With PBEsol on r2SCAN geometries, we obtain for Y in solid solution in Al3 Ni2 (space group P-3m1) (rich limits set by the pure elements or spontaneous vacancies, ignoring other compounds) (remark: the same calculation in r2SCAN missed its lab check; this route is in doubt) a Q (V_Ni mechanism, equilibrium, Ni-rich, from the most stable site) of 6.26 eV, an activation energy for Al-vacancy-mediated diffusion at equilibrium under Ni-rich conditions, referenced to the most stable site of 2.50 eV, an activation energy for Ni-vacancy-mediated diffusion at equilibrium under Al-rich conditions, referenced to the most stable site of 2.13 eV and a Q (V_Al mechanism, equilibrium, Al-rich, from the most stable site) of 3.54 eV.